{"compound": "intermetallic Ca4Ir4RuAu3", "space_group": "P2/m", "method": "DFT-LDA", "remark": "doubtful: it includes the strain energy of another functional's geometry", "formation energy [eV per atom]": -0.4}
{"compound": "sodium technetium iodide (Na2TcI6)", "space_group": "R-3", "system": "2D slab, 3-layer stack", "method": "vdW-DF3-opt1", "computed band gap [eV]": 0.0}
{"compound": "ordered Ga0.4Al0.3In0.3P0.4Sb0.6", "space_group": "Cm", "method": "GW (G₀W₀@r2SCAN)", "computed band gap [eV]": 0.7}
{"compound": "Ti5Se2S2", "space_group": "C2/m", "method": "r2SCAN meta-GGA", "volume [Å³ per atom]": 17}
{"compound": "Mg2Al2Se3Te2", "space_group": "P-3m1", "system": "neutral Xe interstitial, 63-atom cell, from the pure elements", "method": "rVV10", "formation energy [eV]": 3.3}
{"compound": "Y2Ir3Ga", "space_group": "R-3m", "system": "Al substituting for Ga, 1 in 4", "method": "HSE12s+SOC", "density of states within about 0.4 eV of the Fermi level [states/eV per atom]": 0.493}
{"compound": "intermetallic MoCo3", "space_group": "Pmmn", "system": "(001) facet, 8.8 Å slab", "method": "DFT (PBEsol)", "magnetic moment [μB per atom]": 0.4}
{"compound": "intermetallic CrPd14Ga", "space_group": "P4/mmm", "system": "neutral interstitial boron atom, 32 atoms/cell", "method": "r2SCAN meta-GGA", "largest shift of a host atom [Å]": 0.090}
{"compound": "intermetallic LaYAl2", "space_group": "P4/mmm", "system": "indium substitutional on aluminum, substituted fraction x = 1/16", "method": "r2SCAN meta-GGA", "density of states within about 0.4 eV of the Fermi level [states/eV per atom]": 0.464}
{"compound": "ordered Ga0.875Al0.125P0.5As0.5", "space_group": "R3m", "system": "neutral arsenic vacancy (site 1 of 4), relative to the pure elements, supercell of 48 atoms", "method": "DFT (PBEsol)", "remark": "doubtful", "formation energy [eV]": 3.1}
{"compound": "zinc hafnium nitride (ZnHfN2)", "space_group": "R-3m", "system": "(11-20) facet, 13.2 Å slab", "method": "EV93", "electron affinity [eV]": 2.1}
{"compound": "intermetallic RuNi7", "space_group": "Fm-3m", "system": "cobalt substitutional on ruthenium, substituted fraction x = 1/4", "method": "DFT (PBEsol)", "density of states within about 0.4 eV of the Fermi level [states/eV per atom]": 1.593, "spin polarisation near the Fermi level [%]": -41.40, "net spin moment of the cell [μB]": 18.4, "largest spin moment on one atom [μB]": 1.671}
{"compound": "intermetallic ScAuIn", "space_group": "P-6m2", "system": "(11-20) facet, 4.7 Å slab", "method": "HISS", "computed band gap [eV]": 0.0}
{"compound": "intermetallic YLuAu6", "space_group": "Pmm2", "method": "PET-OMat-S (machine-learned potential)", "formation energy [eV per atom]": -0.7}
{"compound": "zirconium germanide (Zr2Ge)", "space_group": "P4/nmm", "method": "HSE06 hybrid DFT", "density of states within about 0.2 eV of the Fermi level [states/eV per atom]": 0.542}
{"compound": "sodium trithiocarbonate (Na2CS3)", "space_group": "C2/c", "system": "neutral antisite sulfur on the carbon sublattice, relative to the pure elements, supercell of 36 atoms", "method": "optPBE-vdW", "remark": "doubtful: it includes the strain energy of another functional's geometry", "formation energy [eV]": -0.1}
{"compound": "intermetallic Mg5In6Al", "space_group": "Immm", "system": "neutral antisite aluminum on the magnesium sublattice (site 3 of 3), 36 atoms/cell", "method": "DFT (PBEsol)", "density of states within about 0.4 eV of the Fermi level [states/eV per atom]": 0.403}
{"compound": "cadmium zinc selenide (Cd2ZnSe3)", "system": "(110) surface slab, ~8 Å thick ({21-30} of the parent hexagonal lattice)", "method": "DFT (PBEsol)", "lattice constant a [Å]": 6.845, "lattice constant b [Å]": 11.13, "mean distance to the nearest neighbour [Å]": 2.484, "height between the outermost atoms [Å]": 7.481}
{"compound": "intermetallic IrPt2CuAl8", "space_group": "C222", "system": "neutral platinum vacancy (next to 8 Al and 2 Cu), relative to the pure elements, supercell of 36 atoms", "method": "r2SCAN-L", "remark": "doubtful: it includes the strain energy of another functional's geometry", "formation energy [eV]": 2.6}
{"compound": "titanium silicide (Ti3Si)", "space_group": "Cmcm", "system": "aluminum substitutional on silicon, substituted fraction x = 1/8", "method": "DFT (PBEsol)", "density of states within about 0.4 eV of the Fermi level [states/eV per atom]": 1.000}
{"compound": "strontium calcium technetium oxide (Sr2CaTcO6)", "space_group": "I4/m", "method": "HSE06 hybrid DFT", "computed band gap [eV]": 0.0}
{"compound": "Mg5STe4", "space_group": "I-4m2", "method": "mBEEF", "electron effective mass [electron masses]": 0.29}
{"compound": "intermetallic W2Ir9Pd", "space_group": "P4/mmm", "system": "neutral antisite iridium on the tungsten sublattice, relative to the pure elements, supercell of 48 atoms", "method": "r2SCAN+SOC", "remark": "doubtful: it includes the strain energy of another functional's geometry", "formation energy [eV]": 1.7}
{"compound": "intermetallic Ir12Cu12Al23Ga", "space_group": "Cmm2", "method": "r2SCAN meta-GGA", "lattice constant a [Å]": 8.055, "lattice constant b [Å]": 15.23, "lattice constant c [Å]": 10.41}
{"compound": "MgYAu2", "space_group": "P63/mmc", "system": "Li substituting for Mg, 1 in 8", "method": "r2SCAN+SOC", "density of states within about 0.4 eV of the Fermi level [states/eV per atom]": 0.497}
{"compound": "intermetallic RhSn", "space_group": "P6_3/mmc", "method": "r2SCAN meta-GGA", "density of states within about 0.2 eV of the Fermi level [states/eV per atom]": 0.360, "mean Fermi velocity [10⁵ m/s]": 8.290}
{"compound": "AlSnS2", "space_group": "I4/mcm", "method": "PET-OMat-S (machine-learned potential)", "volume [Å³ per atom]": 24}
{"compound": "iridium trifluoride (IrF3)", "space_group": "R-3c", "system": "(11-20) facet, 9.9 Å slab", "method": "HISS+SOC", "computed band gap [eV]": 3.3}
{"compound": "ordered VSnS1.5Se2.5", "space_group": "Cm", "system": "2D slab, layer number N = 1", "method": "HSE06+D3(BJ)", "largest spin moment on one atom [μB]": 1.542}
{"compound": "Ga2Ge2O7", "space_group": "C2/m", "method": "r2SCAN+D3(BJ)", "computed widest gap near the Fermi level [eV]": 3.390, "computed gap between filled and empty levels [eV]": 3.390}
{"compound": "silver indium aluminum selenide (Ag3InAl2Se6)", "space_group": "I-4", "system": "zinc substitutional on aluminum (site 3 of 3), substituted fraction x = 1/4", "method": "DFT (PBEsol)", "computed widest gap near the Fermi level [eV]": 0.547, "computed gap between filled and empty levels [eV]": 0.000}
{"compound": "TiNbRu6", "space_group": "P4/mmm", "system": "neutral Ti-on-Ru antisite (next to 8 Ru and 4 Ti), 32-atom cell, from the pure elements", "method": "PET-MAD-S 1.6 (machine-learned potential)", "formation energy [eV]": -1.1}